First-principles data

- a-In–Ga–Zn–O with cation ratio In:Ga:Zn = 2:1:1, O atom (bonded to 2 In and 1 Ga; 3.04 Å from the defect) at an O vacancy (charge 0; the missing O was bonded to 3 In and 1 Zn; nearest metals Zn at 1.7 Å, In at 1.8 Å, In at 2.2 Å, In at 2.6 Å and Zn at 3.5 Å): r²SCAN (remark: not checked against measurements; a learned potential made the glass; with the core hole its sign may differ) O 1s binding energy shift in the initial-state approximation, relative to the O mean in the pristine film -0.11 eV, initial-state ΔBE(O 1s) vs. the same atom without the defect 0.07 eV
- amorphous In2O3, O atom (bonded to 4 In; 3.98 Å from the defect) at an O vacancy (charge +2; the missing O was bonded to 4 In; nearest metals In at 2.2 Å, In at 2.4 Å, In at 2.4 Å, In at 2.7 Å and In at 4.0 Å): r²SCAN (remark: not checked against measurements; a learned potential made the glass; without the cell's charged background, about 0.2 eV higher per unit of positive charge; with the core hole its sign may differ) O 1s binding energy shift in the initial-state approximation, relative to the O mean in the pristine film 0.07 eV, initial-state ΔBE(O 1s) vs. the same atom without the defect -0.26 eV
- a-In–Ga–Zn–O with cation ratio In:Ga:Zn = 10:1:1, O atom (bonded to 3 In and 1 Ga; 3.24 Å from the defect) at interstitial H (charge -1; as H on metal; nearest metals In at 1.8 Å, In at 2.1 Å, In at 2.9 Å, In at 2.9 Å and In at 3.2 Å): r²SCAN (remark: not checked against measurements; a learned potential made the glass; usually not the lowest form at this charge; without the cell's charged background, about 0.2 eV higher per unit of positive charge; with the core hole its sign may differ) O 1s binding energy shift in the initial-state approximation, relative to the O mean in the pristine film 0.51 eV, initial-state ΔBE(O 1s) vs. the same atom without the defect -0.18 eV
- amorphous InGaZnO4 quenched at 3 K/ps, O atom (bonded to 1 In, 1 Ga and 1 Zn; 3.27 Å from the defect) (the higher in shift of 2 such) at an O vacancy (charge 0; the missing O was bonded to 1 In, 1 Ga and 2 Zn; nearest metals Zn at 1.4 Å, Zn at 1.7 Å, In at 2.3 Å, Ga at 2.7 Å and Ga at 3.1 Å): r²SCAN (remark: not checked against measurements; a learned potential made the glass; includes a lasting rearrangement of the glass; with the core hole its sign may differ) O 1s binding energy shift in the initial-state approximation, relative to the O mean in the pristine film -0.43 eV, initial-state ΔBE(O 1s) vs. the same atom without the defect -0.14 eV
- amorphous In-Ga-Zn oxide (In:Ga:Zn = 1:3:2), O atom (bonded to 2 In and 1 Ga; 3.71 Å from the defect) at an O vacancy holding one H (charge +1; as H on metal; the missing O was bonded to 2 Ga and 1 Zn; nearest metals Ga at 1.9 Å, Zn at 1.9 Å, Ga at 2.4 Å, Ga at 3.7 Å and Zn at 3.9 Å): r²SCAN (remark: not checked against measurements; a learned potential made the glass; without the cell's charged background, about 0.2 eV higher per unit of positive charge; with the core hole its sign may differ) O 1s binding energy shift in the initial-state approximation, relative to the O mean in the pristine film -0.80 eV, initial-state ΔBE(O 1s) vs. the same atom without the defect 0.09 eV
- a-In–Ga–Zn–O with cation ratio In:Ga:Zn = 5:1:3, O atom (neighbours Zn at 1.88 Å (which has 3 O), Zn at 2.05 Å (5 O), In at 2.07 Å (4 O); H at 2.26 Å; 2.26 Å from the defect) at an O vacancy holding one H (charge -1; as H on metal; the missing O was bonded to 1 Ga and 2 Zn; nearest metals In at 1.6 Å, In at 1.8 Å, Zn at 1.9 Å, Zn at 3.5 Å and In at 3.6 Å): r²SCAN (remark: not checked against measurements; a learned potential made the glass; it may ionize in a larger cell; metals trap two of the electrons, and in HSE06 such forms are almost never as stable as charge +1; without the cell's charged background, about 0.2 eV higher per unit of positive charge; with the core hole its sign may differ) O 1s binding energy shift in the initial-state approximation, relative to the O mean in the pristine film -0.95 eV, initial-state ΔBE(O 1s) vs. the same atom without the defect -0.82 eV
- a-In–Ga–Zn–O with cation ratio In:Ga:Zn = 1:1:2, O atom (bonded to 1 In, 1 Ga and 2 Zn; 3.87 Å from the defect) at interstitial H (charge -1; as H on metal; nearest metals Zn at 1.7 Å, In at 1.9 Å, Zn at 2.7 Å, Ga at 2.9 Å and Zn at 3.4 Å): r²SCAN (remark: not checked against measurements; a learned potential made the glass; usually not the lowest form at this charge; includes a lasting rearrangement of the glass; without the cell's charged background, about 0.2 eV higher per unit of positive charge; with the core hole its sign may differ) O 1s binding energy shift in the initial-state approximation, relative to the O mean in the pristine film -0.16 eV, initial-state ΔBE(O 1s) vs. the same atom without the defect 0.09 eV
- a-In–Ga–Zn–O with cation ratio In:Ga:Zn = 1:2:1, O atom (bonded to 1 In and 2 Ga; 2.82 Å from the defect) at interstitial H (charge +1; as a hydroxyl; nearest metals Zn at 2.4 Å, In at 2.6 Å, In at 2.6 Å, Ga at 2.9 Å and Ga at 3.0 Å): r²SCAN (remark: not checked against measurements; a learned potential made the glass; without the cell's charged background, about 0.2 eV higher per unit of positive charge; with the core hole its sign may differ) O 1s binding energy shift in the initial-state approximation, relative to the O mean in the pristine film 0.09 eV, initial-state ΔBE(O 1s) vs. the same atom without the defect 1.18 eV
- a-In-Zn-O (cation ratio In:Zn = 1:5), O atom (of a hydroxyl; neighbours Zn at 1.98 Å (which has 3 O), Zn at 2.06 Å (5 O), In at 2.27 Å (7 O); H at 0.972 Å; 0.97 Å from the defect) at interstitial H (charge -1; as a hydroxyl; nearest metals Zn at 2.4 Å, Zn at 2.5 Å, Zn at 2.5 Å, Zn at 2.5 Å and Zn at 2.6 Å): r²SCAN (remark: not checked against measurements; a learned potential made the glass; it may ionize in a larger cell; metals trap two of the electrons, and in HSE06 such forms are almost never as stable as charge +1; without the cell's charged background, about 0.2 eV higher per unit of positive charge; with the core hole its sign may differ) O 1s binding energy shift in the initial-state approximation, relative to the O mean in the pristine film 0.62 eV, initial-state ΔBE(O 1s) vs. the same atom without the defect 0.48 eV
- a-In–Ga–Zn–O with cation ratio In:Ga:Zn = 1:1:4, O atom (bonded to 3 In and 1 Zn; 3.44 Å from the defect) at interstitial H (charge -1; as a hydroxyl; nearest metals In at 2.4 Å, Zn at 2.5 Å, In at 2.6 Å, Zn at 2.6 Å and Ga at 3.5 Å): r²SCAN (remark: not checked against measurements; a learned potential made the glass; it may ionize in a larger cell; metals trap two of the electrons, and in HSE06 such forms are almost never as stable as charge +1; without the cell's charged background, about 0.2 eV higher per unit of positive charge; with the core hole its sign may differ) O 1s binding energy shift in the initial-state approximation, relative to the O mean in the pristine film -0.35 eV, initial-state ΔBE(O 1s) vs. the same atom without the defect -0.07 eV
- a-In-Ga-O (cation ratio In:Ga = 3:1), O atom (neighbours In at 2.07 Å (which has 4 O), In at 2.15 Å (6 O), In at 2.20 Å (6 O); 2.83 Å from the defect) at an O vacancy (charge 0; the missing O was bonded to 2 In and 1 Ga; nearest metals Ga at 1.6 Å, In at 2.0 Å, In at 2.2 Å, Ga at 3.0 Å and In at 3.5 Å): r²SCAN (remark: not checked against measurements; a learned potential made the glass; with the core hole its sign may differ) O 1s binding energy shift in the initial-state approximation, relative to the O mean in the pristine film 0.23 eV, initial-state ΔBE(O 1s) vs. the same atom without the defect 0.28 eV
- amorphous In-Ga-Zn oxide (In:Ga:Zn = 3:1:1), O atom (bonded to 4 In; 3.57 Å from the defect) at an O vacancy holding one H (charge -1; as H on metal; the missing O was bonded to 3 In and 1 Ga; nearest metals Ga at 1.4 Å, In at 2.0 Å, In at 2.5 Å, In at 3.6 Å and Ga at 3.9 Å): r²SCAN (remark: not checked against measurements; a learned potential made the glass; metals trap two of the electrons, and in HSE06 such forms are almost never as stable as charge +1; without the cell's charged background, about 0.2 eV higher per unit of positive charge; with the core hole its sign may differ) O 1s binding energy shift in the initial-state approximation, relative to the O mean in the pristine film -0.07 eV, initial-state ΔBE(O 1s) vs. the same atom without the defect -0.09 eV
- a-In–Ga–Zn–O with cation ratio In:Ga:Zn = 4:1:1, O atom (of a hydroxyl; neighbours In at 2.18 Å (which has 6 O), In at 2.18 Å (6 O), In at 2.27 Å (6 O); H at 0.980 Å; 0.98 Å from the defect) at interstitial H (charge -1; as a hydroxyl; nearest metals Zn at 2.3 Å, In at 2.5 Å, In at 2.6 Å, In at 2.6 Å and In at 2.8 Å): r²SCAN (remark: not checked against measurements; a learned potential made the glass; it may ionize in a larger cell; metals trap two of the electrons, and in HSE06 such forms are almost never as stable as charge +1; without the cell's charged background, about 0.2 eV higher per unit of positive charge; with the core hole its sign may differ) O 1s binding energy shift in the initial-state approximation, relative to the O mean in the pristine film 1.02 eV, initial-state ΔBE(O 1s) vs. the same atom without the defect 1.81 eV
- a-In–Ga–Zn–O with cation ratio In:Ga:Zn = 2:1:2, O atom (bonded to 2 In, 1 Ga and 1 Zn; 2.83 Å from the defect) at interstitial H (charge +1; as a hydroxyl; nearest metals In at 2.5 Å, Ga at 2.7 Å, In at 2.7 Å, In at 2.9 Å and Ga at 2.9 Å): r²SCAN (remark: not checked against measurements; a learned potential made the glass; without the cell's charged background, about 0.2 eV higher per unit of positive charge; with the core hole its sign may differ) O 1s binding energy shift in the initial-state approximation, relative to the O mean in the pristine film 0.26 eV, initial-state ΔBE(O 1s) vs. the same atom without the defect 0.02 eV
- a-In-Ga-O (cation ratio In:Ga = 2:1), O atom (bonded to 2 In and 1 Ga; 2.92 Å from the defect) at an O vacancy holding one H (charge -1; as H on metal; the missing O was bonded to 3 In and 1 Ga; nearest metals In at 1.7 Å, Ga at 2.2 Å, In at 2.2 Å, Ga at 2.5 Å and Ga at 3.5 Å): r²SCAN (remark: not checked against measurements; a learned potential made the glass; metals trap two of the electrons, and in HSE06 such forms are almost never as stable as charge +1; without the cell's charged background, about 0.2 eV higher per unit of positive charge; with the core hole its sign may differ) O 1s binding energy shift in the initial-state approximation, relative to the O mean in the pristine film 0.19 eV, initial-state ΔBE(O 1s) vs. the same atom without the defect 0.44 eV
- amorphous In-Ga-Zn oxide (In:Ga:Zn = 5:1:6), O atom (bonded to 1 In and 3 Zn; 2.80 Å from the defect) at an O vacancy holding two H (charge 0; as two H on metals; the missing O was bonded to 1 In and 3 Zn; nearest metals Zn at 1.9 Å, Zn at 1.9 Å, In at 2.1 Å, Zn at 2.2 Å and In at 3.6 Å): r²SCAN (remark: not checked against measurements; a learned potential made the glass; with the core hole its sign may differ) O 1s binding energy shift in the initial-state approximation, relative to the O mean in the pristine film 0.38 eV, initial-state ΔBE(O 1s) vs. the same atom without the defect 0.06 eV